DFT results

ScTi5Ru2Al4 (space group No. 107) was studied in PBEsol, where its incompressibility equals 134 GPa.

Ca4H3F5 (space group No. 215) was studied in r2SCAN, where its incompressibility equals 72 GPa.

VAg2 (space group No. 191) was studied in PBEsol (remark: not the ground state; doubtful), where its incompressibility equals 151 GPa.

Within HSE06, Ni4ZnCuAl2 (space group No. 65) is found to have an incompressibility of 169 GPa.

Within PBEsol, Cu2HgSiS4 (space group Pc) is found to have an incompressibility of 82 GPa.

CsRb2I3 (space group No. 164) was studied in N12, where its incompressibility equals 9 GPa.

Within PBEsol, AuCuGa2O4 (space group No. 187) is found to have an incompressibility of 172 GPa.

Zr3TeSe5 (space group No. 157) was studied in rVV10, where its incompressibility equals 33 GPa.